1. VMoSi in P6̄2m, hexagonal: BEEF-vdW mean density of states in a window of roughly ±0.2 eV centred on EF 0.515 states/eV per atom
2. Al3GaTeSeS2 in Pm: PBEsol electron band mass 0.57 m_0